| formula | space group | functional | formation enthalpy [eV per atom] |
|---|---|---|---|
| rhombohedral HgSn<sub>9</sub>Se<sub>18</sub> | R-3m, rhombohedral | r2SCAN+rVV10 | -0.39 |